Formula  Case  Method  Remark  N_contacts/A for Ti(film)–O(electrode) [per nm²]  Minimum distance between Ti in the film and O in the electrode [Å]  Mean interfacial bond length between film Ti and electrode O [Å]  N_contacts/A for O(film)–Ir(electrode) [per nm²]  Minimum distance between O in the film and Ir in the electrode [Å]  Mean interfacial bond length between film O and electrode Ir [Å]
MFM capacitor of P4mm-phase BaTiO3 (001) with its O-terminated IrO2(110) top and bottom electrodes shorted  11 cation planes thick, ending in TiO2, rutile IrO2 strained to fit the film, abrupt single-domain model, polarity named as it started, at the interface that the polarization points away from  r2SCAN+rVV10  not checked against measurements; the film didn't stay uniform, so its phase and any polarization are only the starting ones  5.1  1.88  2.06  5.1  1.98  2.00